Calculated properties

a-SiO₂ with a surface OH coverage of 4.1 per nm², reaction O-H* + HfCp(NMe2)3 → O-Hf(C5H5)(NMe2)2* + HNMe2 (HfCp(NMe2)3 = (cyclopentadienyl)tris(dimethylamido)hafnium) at a full inhibitor layer of butyl(dimethylamino)dimethylsilane (bound by SiMe2(nBu)(NMe2) + H* → SiC6H15* + C2H7N; 2.1 per nm²), 1.45 nm² slab cell, gas phase at 10 Pa
functional: transition-state theory on HSE06-D3(BJ)//r²SCAN+rVV10
remark: not checked against measurements; an unconfirmed saddle; one patch of a glass that a learned potential made; the slab has a lower form; with estimated vibrations
Arrhenius activation energy of the surface reaction starting from the adsorbed state at 250 °C: 1.00 eV
log10 of the rate constant from the adsorbed state in s⁻¹ at 250 °C: 1.2
log10 of the probability of reaction per gas-surface collision at 250 °C: -11.0

a-HfO₂ with a surface OH coverage of 6.7 per nm², reaction [C4H11O3P]* + Ru(tmm)(CO)3 → [C4H11O3P]Ru(tmm)(CO)2* + CO (Ru(tmm)(CO)3 = tricarbonyl(trimethylenemethane)ruthenium) at a full inhibitor layer of butylphosphonic acid (bound by BuPO3H2 + OH* → PC4H10O3* + H2O; 3.3 per nm²), 1.19 nm² slab cell, gas phase at 10 Pa
functional: transition-state theory on rev-vdW-DF2//r²SCAN+rVV10
remark: not checked against measurements; one patch of a glass that a learned potential made; with estimated vibrations
Arrhenius activation energy of the surface reaction starting from the adsorbed state at 250 °C: 2.37 eV
log10 of the rate constant from the adsorbed state in s⁻¹ at 250 °C: -9.6
decadic logarithm of the reverse reaction rate constant, k in s⁻¹, at 250 °C: 8.8
log10 of the probability of reaction per gas-surface collision at 250 °C: -23.2

a-Si₃N₄ with 4.3 NH₂/nm² and 4.3 NH/nm², reaction N-H* + MoO2Cl2 → N-MoO2Cl* + HCl at a full inhibitor layer of butyltrihydroxysilane (bound by Si(nBu)(OH)3 + NH2* → SiC4H11O3* + NH3; 3.4 per nm²), less one molecule per cell,, 1.16 nm² slab cell, gas phase at 10 Pa
functional: transition-state theory on HSE06-D3(BJ)//r²SCAN+rVV10
remark: not checked against measurements; an unconfirmed saddle; its edge-sharing tetrahedra may be unusually reactive; one patch of a glass that a learned potential made; the reference layer relaxed to a lower form; the slab has a lower form; with estimated vibrations
Arrhenius activation energy of the surface reaction starting from the adsorbed state at 400 °C: 0.31 eV
log10 of the rate constant from the adsorbed state in s⁻¹ at 400 °C: 10.9
log10 of the probability of reaction per gas-surface collision at 400 °C: -0.5

bare tungsten(110), reaction C5H14NSi* + NH3 → SiMe3(NMe2) + NH2* at a full inhibitor layer of (dimethylamino)trimethylsilane (bound by SiMe3(NMe2) → SiC5H14N* + ½ H2; 2.0 per nm²), 1.48 nm² slab cell, gas phase at 10 Pa
functional: transition-state theory on rev-vdW-DF2//r²SCAN+rVV10
remark: r2SCAN+rVV10 missed its lab check on layers' densities and losses; includes a rearrangement of the surface
Arrhenius activation energy of the surface reaction starting from the adsorbed state at 250 °C: 0.98 eV
log10 of the rate constant from the adsorbed state in s⁻¹ at 250 °C: 2.6

bare Cu(111), reaction Hf(OtBu)4 → C16H35HfO4* + H* (by C-H scission; Hf(OtBu)4 = tetrakis(tert-butoxo)hafnium) at a full inhibitor layer of 3-hexyne (bound by hexyne → C6H9* + ½ H2; 2.7 per nm²), less one molecule per cell,, 1.48 nm² cell, gas at 10 Pa
functional: transition-state theory on r²SCAN+rVV10
remark: not checked against measurements; the inhibitors move aside, over an unknown barrier; with estimated vibrations
Arrhenius activation energy of the surface reaction starting from the adsorbed state at 250 °C: 1.55 eV
log10 of the pre-exponential factor for the reaction from the adsorbed state in s⁻¹ at 250 °C: 11.6
log10 of the rate constant from the adsorbed state in s⁻¹ at 250 °C: -3.3
decadic logarithm of the reverse reaction rate constant, k in s⁻¹, at 250 °C: 3.4
log10 of the probability of reaction per gas-surface collision at 250 °C: -15.2

bare ruthenium(0001), reaction Ru(tmm)(CO)3 → Ru(tmm)(CO)2* + CO* (Ru(tmm)(CO)3 = tricarbonyl(trimethylenemethane)ruthenium) at a full inhibitor layer of trichloro(propyl)silane (bound by Si(nPr)Cl3 → SiC3H7Cl* + 2 Cl*; 1.3 per nm²), less one molecule per cell,, 1.57 nm² slab cell, gas phase at 10 Pa
functional: transition-state theory on rev-vdW-DF2//r²SCAN+rVV10
remark: not checked against measurements; the inhibitors move aside, over an unknown barrier; with estimated vibrations
Arrhenius activation energy of the surface reaction starting from the adsorbed state at 250 °C: 0.03 eV
log10 of the rate constant from the adsorbed state in s⁻¹ at 250 °C: 12.8
decadic logarithm of the reverse reaction rate constant, k in s⁻¹, at 250 °C: 11.0
log10 of the forward rate per site in s⁻¹ at 250 °C, ignoring the reverse reaction: 4.2

TiN(111), with a full layer of O in the places of the next N, and H on one O in three, reaction O-H* + Ru(EtCp)2 → O-Ru(EtCp)* + EtCpH (Ru(EtCp)2 = bis(ethylcyclopentadienyl)ruthenium), 0.93 nm² cell, gas at 10 Pa
functional: transition-state theory on r²SCAN+rVV10
remark: this method missed its lab check on sticking probabilities; a higher saddle may lie on the way; crowded by its periodic images; the path was followed in a higher electronic state; the saddle covers only part of the step
Arrhenius activation energy of the surface reaction starting from the adsorbed state at 250 °C: 2.19 eV
log10 of the pre-exponential factor for the reaction from the adsorbed state in s⁻¹ at 250 °C: 13.0
log10 of the rate constant from the adsorbed state in s⁻¹ at 250 °C: -8.1
decadic logarithm of the reverse reaction rate constant, k in s⁻¹, at 250 °C: 9.6
log10 of the probability of reaction per gas-surface collision at 250 °C: -14.3

bare molybdenum(110), reaction Hf(MeCp)2Me(OMe) → Hf(MeCp)2(OMe)* + Me* (Hf(MeCp)2Me(OMe) = methoxo(methyl)bis(methylcyclopentadienyl)hafnium), 1.12 nm² slab cell, gas phase at 10 Pa
functional: transition-state theory on r²SCAN+rVV10
remark: this method missed its lab check on sticking probabilities; crowded by its periodic images; the adsorbed molecule has a nearly broken bond; with estimated vibrations
Arrhenius activation energy of the surface reaction starting from the adsorbed state at 250 °C: 0.98 eV
log10 of the pre-exponential factor for the reaction from the adsorbed state in s⁻¹ at 250 °C: 12.5
log10 of the rate constant from the adsorbed state in s⁻¹ at 250 °C: 3.0

a-Al₂O₃ with a surface OH coverage of 7.2 per nm², reaction O-H* + HfCp(OMe)3 → O-Hf(C5H5)(OMe)2* + MeOH (HfCp(OMe)3 = (cyclopentadienyl)trimethoxohafnium), 1.11 nm² slab cell, gas phase at 10 Pa
functional: transition-state theory on r²SCAN+rVV10
remark: this method missed its lab check on sticking probabilities; a lower path may exist; one patch of a glass that a learned potential made; the slab has a lower form
Arrhenius activation energy of the surface reaction starting from the adsorbed state at 250 °C: 0.16 eV
log10 of the pre-exponential factor for the reaction from the adsorbed state in s⁻¹ at 250 °C: 11.7
log10 of the rate constant from the adsorbed state in s⁻¹ at 250 °C: 10.1
decadic logarithm of the reverse reaction rate constant, k in s⁻¹, at 250 °C: 11.7
log10 of the probability of reaction per gas-surface collision at 250 °C: 0.0